Simulation summary

Task: estimate the DFT-r2SCAN result for a (1 0 1)-oriented surface of HfTi3Mn2 (P4/mmm, #123) (8.6-Å-thick slab) (remark: doubtful).
Answer: work function Φ 3.72 eV

Q: What does HSE12s give for a (11-20)-oriented surface of BaSrNCl (R3m, #160) (7.9-Å-thick slab)?
A: The electron affinity χ is 1.15 eV.

Q: What does SevenNet-0+D3(BJ) (machine-learned potential) give for gadolinium indate (GdInO3) (Pnma, #62)?
A: The ΔH_f is -2.62 eV per atom.

Task: estimate the DFT-r2SCAN result for germanium at the aluminum position (next to 6 Al, 3 Co, 4 Rh and 1 Ru) in RuRh2Co2Al5 (Cm, #8) (1/15 substitution).
Answer: unit-cell edge length a 12.40 angstrom, unit-cell parameter b 4.130 angstrom, cell parameter along the c axis 5.072 angstrom, average bond length at the dopant site (14 nearest neighbors) 2.705 angstrom and atomic volume change ΔΩ/Ω_0 0.159 %

Task: estimate the HISS result for the (11-20) surface of NaIrS2 (P-3m1) (9.1 Å film).
Answer: electron affinity χ 3.73 eV

Q: What does HSE12s give for Ga substituting for Zn in Pd7ZnSb2As2 (C2/m) (1 in 4)?
A: The DOS near E_F (about ±0.4 eV) is 0.320 states/eV per atom.

Q: What does DFT-r2SCAN give for a (1 1 0)-oriented surface of rock-salt cerium nitride (3.5-Å-thick slab)?
A: The E_surf is 1.34 J/m².

Q: What does DFT-r2SCAN give for LaYSc2O8 (Cm, #8)?
A: The optical absorption threshold at 10 per micron is 4.434 eV, the reflectance (589 nm) is 13.37 %, the index of refraction at 589 nm is 2.153, the imaginary refractive index (589 nm) is 0.000, the index of refraction at 193 nm is 2.406 and the imaginary refractive index (193 nm) is 0.966.

Task: estimate the HLE17 result for a (1 0 0)-oriented surface of MnFeHfSi2 (I-4m2, #119) (7.4-Å-thick slab).
Answer: computed E_g 0.00 eV

Task: estimate the DFT-PBEsol result for K4Ag2SbBi (Amm2).
Answer: computed maximum bandgap in the neighbourhood of the Fermi energy 1.079 eV and computed energy separation between the highest filled and lowest empty states 1.079 eV

Q: What does DFT-PBEsol give for a neutral lanthanum monovacancy in LaNiSiN (P4/nmm, #129) (32-atom supercell, elemental reference states) (remark: doubtful)?
A: The E_f is 4.93 eV.

Task: estimate the DFT-r2SCAN result for a neutral Si-on-Mo antisite in MoSi2C3 (P63mc) (48-atom cell).
Answer: DOS near E_F (about ±0.4 eV) 0.288 states/eV per atom